Q: What does DFT (r2SCAN) give for Hf3Al3N (Fd-3m)?
A: The density is 9.41 g/cm³, the energy above competing phases is 37 meV/atom, the cohesive energy is 5.82 eV/atom and the states at Fermi level is 0.41 per eV per atom.

Task: estimate the DFT (r2SCAN) result for Mg$_2$Te$_3$O$_8$ (C2/c).
Answer: density 4.92 g/cm³, energy above competing phases -28 meV/atom and cohesive energy 4.28 eV/atom